Computed values

With r2SCAN, we obtain for vuagnatite (AlCaHO$_5$Si) an rms displacement of H along the a axis at 298 K of 0.129 Å, a root-mean-square displacement of hydrogen atoms along b at 298 K of 0.107 Å, a H c-axis RMS displacement at 298 K of 0.128 Å, an rms displacement of Si along the a axis at 298 K of 0.056 Å, a root-mean-square displacement of silicon atoms along b at 298 K of 0.058 Å and a Si c-axis RMS displacement at 298 K of 0.054 Å. With r2SCAN+U, we obtain for cesium vanadium fluoride (CsVF$_4$) in No. 13 an rms displacement of Cs along the a axis at 298 K of 0.123 Å, a root-mean-square displacement of cesium atoms along b at 298 K of 0.158 Å, a Cs c-axis RMS displacement at 298 K of 0.122 Å, an rms displacement of V along the a axis at 298 K of 0.077 Å, a root-mean-square displacement of vanadium atoms along b at 298 K of 0.091 Å and a V c-axis RMS displacement at 298 K of 0.077 Å. Calculations on Li8Bi2PdO10 in C2/m with r2SCAN yield an rms displacement of Pd along the a axis at 298 K of 0.073 Å, a root-mean-square displacement of palladium atoms along b at 298 K of 0.085 Å, a Pd c-axis RMS displacement at 298 K of 0.064 Å, an rms displacement of O along the a axis at 298 K of 0.089 Å, a root-mean-square displacement of oxygen atoms along b at 298 K of 0.094 Å and an O c-axis RMS displacement at 298 K of 0.095 Å. Calculations on FeGaO$_6$Te in No. 163 with r2SCAN+U yield a Fe c-axis RMS displacement at 298 K of 0.063 Å, a square root of the mean-square displacement (MSD) of Fe along an axis normal to c at 298 K of 0.065 Å, a Ga c-axis RMS displacement at 298 K of 0.076 Å, a square root of the mean-square displacement (MSD) of Ga along an axis normal to c at 298 K of 0.055 Å, a Te c-axis RMS displacement at 298 K of 0.055 Å and a square root of the mean-square displacement (MSD) of Te along an axis normal to c at 298 K of 0.048 Å. With r2SCAN, we obtain for N$_2$SZr$_2$ in No. 164 a Zr c-axis RMS displacement at 298 K of 0.059 Å, a square root of the mean-square displacement (MSD) of Zr along an axis normal to c at 298 K of 0.057 Å, a N c-axis RMS displacement at 298 K of 0.066 Å, a square root of the mean-square displacement (MSD) of N along an axis normal to c at 298 K of 0.068 Å, a S c-axis RMS displacement at 298 K of 0.069 Å and a square root of the mean-square displacement (MSD) of S along an axis normal to c at 298 K of 0.078 Å. Calculations on copper indium aluminum telluride (Cu$_2$InAlTe$_4$) in No. 121 with r2SCAN+rVV10 yield a Te c-axis RMS displacement at 298 K of 0.102 Å and a square root of the mean-square displacement (MSD) of Te along an axis normal to c at 298 K of 0.107 Å. Calculations on lanthanum nickel phosphide (LaNiP) in No. 194 with r2SCAN yield a La c-axis RMS displacement at 298 K of 0.081 Å, a square root of the mean-square displacement (MSD) of La along an axis normal to c at 298 K of 0.079 Å, a Ni c-axis RMS displacement at 298 K of 0.097 Å, a square root of the mean-square displacement (MSD) of Ni along an axis normal to c at 298 K of 0.081 Å, a P c-axis RMS displacement at 298 K of 0.090 Å and a square root of the mean-square displacement (MSD) of P along an axis normal to c at 298 K of 0.074 Å. Calculations on SeTeZn$_2$ in No. 160 with r2SCAN+rVV10 yield a Zn c-axis RMS displacement at 298 K of 0.117 Å, a square root of the mean-square displacement (MSD) of Zn along an axis normal to c at 298 K of 0.120 Å, a Te c-axis RMS displacement at 298 K of 0.101 Å, a square root of the mean-square displacement (MSD) of Te along an axis normal to c at 298 K of 0.104 Å, a Se c-axis RMS displacement at 298 K of 0.101 Å and a square root of the mean-square displacement (MSD) of Se along an axis normal to c at 298 K of 0.101 Å. Calculations on palladium fluoride (PdF$_5$) in No. 15 with r2SCAN+rVV10 yield an rms displacement of Pd along the a axis at 298 K of 0.112 Å, a root-mean-square displacement of palladium atoms along b at 298 K of 0.112 Å, a Pd c-axis RMS displacement at 298 K of 0.079 Å, an rms displacement of F along the a axis at 298 K of 0.145 Å, a root-mean-square displacement of fluorine atoms along b at 298 K of 0.141 Å and a F c-axis RMS displacement at 298 K of 0.129 Å. Calculations on bismuth ruthenium selenide (BiRuSe) in No. 14 with r2SCAN yield an rms displacement of Se along the a axis at 298 K of 0.065 Å, a root-mean-square displacement of selenium atoms along b at 298 K of 0.064 Å and a Se c-axis RMS displacement at 298 K of 0.064 Å. With r2SCAN, we obtain for calcium nickel silicide (CaNi$_2$Si$_2$) in No. 139 a Ca c-axis RMS displacement at 298 K of 0.081 Å, a square root of the mean-square displacement (MSD) of Ca along an axis normal to c at 298 K of 0.077 Å, a Ni c-axis RMS displacement at 298 K of 0.074 Å, a square root of the mean-square displacement (MSD) of Ni along an axis normal to c at 298 K of 0.082 Å, a Si c-axis RMS displacement at 298 K of 0.082 Å and a square root of the mean-square displacement (MSD) of Si along an axis normal to c at 298 K of 0.075 Å. With r2SCAN, we obtain for scandium zirconate in No. 2 an rms displacement of O along the a axis at 298 K of 0.080 Å, a root-mean-square displacement of oxygen atoms along b at 298 K of 0.080 Å and an O c-axis RMS displacement at 298 K of 0.079 Å. Calculations on calcium hafnium zirconium nitride (Ca$_3$Hf$_2$ZrN$_6$) in No. 12 with r2SCAN yield an rms displacement of Zr along the a axis at 298 K of 0.058 Å, a root-mean-square displacement of zirconium atoms along b at 298 K of 0.059 Å, a Zr c-axis RMS displacement at 298 K of 0.058 Å, an rms displacement of N along the a axis at 298 K of 0.065 Å, a root-mean-square displacement of nitrogen atoms along b at 298 K of 0.065 Å and a N c-axis RMS displacement at 298 K of 0.064 Å. With r2SCAN, we obtain for N$_2$SeSr$_4$ in No. 63 an rms displacement of Se along the a axis at 298 K of 0.093 Å, a root-mean-square displacement of selenium atoms along b at 298 K of 0.110 Å and a Se c-axis RMS displacement at 298 K of 0.116 Å. Calculations on BiInIrO6 in P-31c with r2SCAN yield a Bi c-axis RMS displacement at 298 K of 0.088 Å, a square root of the mean-square displacement (MSD) of Bi along an axis normal to c at 298 K of 0.094 Å, an In c-axis RMS displacement at 298 K of 0.117 Å, a square root of the mean-square displacement (MSD) of In along an axis normal to c at 298 K of 0.067 Å, an Ir c-axis RMS displacement at 298 K of 0.082 Å and a square root of the mean-square displacement (MSD) of Ir along an axis normal to c at 298 K of 0.059 Å. With r2SCAN, we obtain for Ca2GaRhO5 in Cmc21 an rms displacement of Ca along the a axis at 298 K of 0.076 Å, a root-mean-square displacement of calcium atoms along b at 298 K of 0.073 Å, a Ca c-axis RMS displacement at 298 K of 0.093 Å, an rms displacement of Ga along the a axis at 298 K of 0.061 Å, a root-mean-square displacement of gallium atoms along b at 298 K of 0.074 Å and a Ga c-axis RMS displacement at 298 K of 0.074 Å. With r2SCAN+rVV10, we obtain for cesium gadolinium telluride (CsGdTe$_4$) in No. 125 a Cs c-axis RMS displacement at 298 K of 0.152 Å, a square root of the mean-square displacement (MSD) of Cs along an axis normal to c at 298 K of 0.172 Å, a Gd c-axis RMS displacement at 298 K of 0.148 Å, a square root of the mean-square displacement (MSD) of Gd along an axis normal to c at 298 K of 0.100 Å, a Te c-axis RMS displacement at 298 K of 0.151 Å and a square root of the mean-square displacement (MSD) of Te along an axis normal to c at 298 K of 0.113 Å. Calculations on calcium silver germanide (CaAg$_2$Ge$_2$) in No. 139 with r2SCAN yield a Ca c-axis RMS displacement at 298 K of 0.115 Å, a square root of the mean-square displacement (MSD) of Ca along an axis normal to c at 298 K of 0.106 Å, an Ag c-axis RMS displacement at 298 K of 0.117 Å, a square root of the mean-square displacement (MSD) of Ag along an axis normal to c at 298 K of 0.109 Å, a Ge c-axis RMS displacement at 298 K of 0.091 Å and a square root of the mean-square displacement (MSD) of Ge along an axis normal to c at 298 K of 0.103 Å. Calculations on Tb6OsI10 in P-1 with r2SCAN+rVV10 yield an rms displacement of Tb along the a axis at 298 K of 0.108 Å, a root-mean-square displacement of terbium atoms along b at 298 K of 0.108 Å, a Tb c-axis RMS displacement at 298 K of 0.109 Å, an rms displacement of Os along the a axis at 298 K of 0.091 Å, a root-mean-square displacement of osmium atoms along b at 298 K of 0.089 Å and an Os c-axis RMS displacement at 298 K of 0.091 Å. With r2SCAN, we obtain for Al$_2$As$_2$KNaO$_9$ in No. 62 an rms displacement of K along the a axis at 298 K of 0.129 Å, a root-mean-square displacement of potassium atoms along b at 298 K of 0.169 Å, a K c-axis RMS displacement at 298 K of 0.119 Å, an rms displacement of Na along the a axis at 298 K of 0.171 Å, a root-mean-square displacement of sodium atoms along b at 298 K of 0.174 Å and a Na c-axis RMS displacement at 298 K of 0.123 Å. With r2SCAN, we obtain for scandium tantalum oxide (Sc$_6$TaO$_{12}$) in No. 148 a Sc c-axis RMS displacement at 298 K of 0.075 Å, a square root of the mean-square displacement (MSD) of Sc along an axis normal to c at 298 K of 0.081 Å, a Ta c-axis RMS displacement at 298 K of 0.066 Å, a square root of the mean-square displacement (MSD) of Ta along an axis normal to c at 298 K of 0.071 Å, an O c-axis RMS displacement at 298 K of 0.082 Å and a square root of the mean-square displacement (MSD) of O along an axis normal to c at 298 K of 0.089 Å. Calculations on thallium gadolinium selenide (TlGdSe$_2$) in No. 166 with r2SCAN+rVV10 yield a Tl c-axis RMS displacement at 298 K of 0.152 Å, a square root of the mean-square displacement (MSD) of Tl along an axis normal to c at 298 K of 0.151 Å, a Gd c-axis RMS displacement at 298 K of 0.111 Å, a square root of the mean-square displacement (MSD) of Gd along an axis normal to c at 298 K of 0.086 Å, a Se c-axis RMS displacement at 298 K of 0.105 Å and a square root of the mean-square displacement (MSD) of Se along an axis normal to c at 298 K of 0.097 Å. Calculations on TbInO3 in P63cm with r2SCAN yield a Tb c-axis RMS displacement at 298 K of 0.067 Å, a square root of the mean-square displacement (MSD) of Tb along an axis normal to c at 298 K of 0.062 Å, an In c-axis RMS displacement at 298 K of 0.059 Å, a square root of the mean-square displacement (MSD) of In along an axis normal to c at 298 K of 0.068 Å, an O c-axis RMS displacement at 298 K of 0.075 Å and a square root of the mean-square displacement (MSD) of O along an axis normal to c at 298 K of 0.077 Å. With r2SCAN, we obtain for KNaNbO$_5$Sm in No. 129 a Nb c-axis RMS displacement at 298 K of 0.067 Å, a square root of the mean-square displacement (MSD) of Nb along an axis normal to c at 298 K of 0.070 Å, an O c-axis RMS displacement at 298 K of 0.113 Å and a square root of the mean-square displacement (MSD) of O along an axis normal to c at 298 K of 0.091 Å.